formula & case & functional & remark & E$_{t}$ − E$_{v}$ (0/-1), a-HfO$_{2}$ [eV] & E$_{t}$ − E$_{v}$ (-1/-2), a-HfO$_{2}$ [eV] \\
\hline
a-HfO$_{2}$/a-Al$_{2}$O$_{3}$ interface with a nearby oxygen vacancy & 0.5 Å into the amorphous Al2O3 from interface 2, at a site bonded to 2 Al + 1 Hf & HISS & one site in one model; a metastable level in HSE06; the glass itself may hold the carrier; the same calculation in HSE06 missed its lab check & 5.78 & 5.61 \\